r²SCAN+U predicts that K₂Pu₂Cl₇ (potassium plutonium chloride) in Cmmm, #65 has a plasma energy ħω_p of 0.28 eV, a root-mean-square Fermi velocity of 0.35 ×10⁵ m/s, a ρλ of 231 ×10⁻¹⁶ Ω m², a minimum plasma energy ħω_p of 0.05 eV, a Drude plasma energy (maximum over directions) of 0.42 eV and a ρ_0λ along the best axis of 123 ×10⁻¹⁶ Ω m².

r2SCAN meta-GGA gives LaNbGa in P4/nmm a plasma energy ħω_p of 3.45 eV, a root-mean-square Fermi velocity of 4.62 ×10⁵ m/s, a ρλ of 20.4 ×10⁻¹⁶ Ω m², a minimum plasma energy ħω_p of 1.97 eV, a Drude plasma energy (maximum over directions) of 3.99 eV and a ρ_0λ along the best axis of 16.1 ×10⁻¹⁶ Ω m².

r2SCAN meta-GGA predicts that NiPt₂Au intermetallic in R3̄m, #166 has a plasma energy ħω_p of 6.94 eV, a root-mean-square Fermi velocity of 7.29 ×10⁵ m/s, a ρλ of 7.90 ×10⁻¹⁶ Ω m², a minimum plasma energy ħω_p of 5.21 eV, a Drude plasma energy (maximum over directions) of 7.66 eV and a ρ_0λ along the best axis of 6.35 ×10⁻¹⁶ Ω m².

r²SCAN+rVV10 gives In₂Se (indium selenide) in P6₃/mmc, #194 a plasma energy ħω_p of 3.40 eV, a root-mean-square Fermi velocity of 6.25 ×10⁵ m/s, a ρλ of 29.4 ×10⁻¹⁶ Ω m², a minimum plasma energy ħω_p of 3.30 eV, a Drude plasma energy (maximum over directions) of 3.57 eV and a ρ_0λ along the best axis of 23.9 ×10⁻¹⁶ Ω m².